Simulation summary

Sc-Ru-Zn compound Sc₆RuZn₅ in Cmmm, orthorhombic by DFT-r2SCAN -> colour CIELAB (L*) 75, colour CIELAB (a*) -1, colour CIELAB (b*) 1, colour CIELAB (C*) 1